| crystal | symmetry | method | remark | highest zone-center phonon frequency [cm⁻¹] |
|---|---|---|---|---|
| NiAgCu2 | P4mm | EAM (force field) | without LO-TO splitting | 246 |
| Li3VTe4 | P-43m | PBEsol | without LO-TO splitting | 382 |